Simulation summary

Calculations on Ni2MoW [No. 6] with EAM (force field) yield a lowest optical phonon at the zone centre (negative if imaginary) of 73.84 cm⁻¹.